DFT results

* Al6TaTi (space group Cmmm), biaxially strained by -1.5% in the (001) plane: DFT (LDA) volume 14.8 Å³ per atom
* B2 MoW, [111] axis strained by -4.5%, remaining dimensions unchanged: PET-OMAD-S (machine-learned potential) (remark: without LO-TO splitting) highest zone-center phonon 223 cm⁻¹
* AgZn2GaO4 (space group P2/m), +2.4% uniaxial strain along [001], other dimensions held: PET-OMat-S (machine-learned potential) energy relative to the unstrained cell 5.955 meV/atom, uniaxial stress, positive in tension 6.595 GPa
* NbTaLa2O8 (space group C2), biaxially strained by -1.5% in the (100) plane: DFT-PBEsol volume 13.3 Å³ per atom